Calculated properties

According to r2SCAN meta-GGA, a near-interface oxygen vacancy in the a-HfO2/a-In2O3 stack with 2 La substituted for 2 Hf next to the vacancy (depth in a-HfO2 = 2.0 Å, relative to interface 1) (remark: one site in one model; a lower structure may be missing; not checked against measurements) has a passivation reaction energy (negative if exothermic) exchanging atoms with double hcp La and hcp Hf (Fermi level at mid-gap of amorphous In2O3) of 4.16 eV.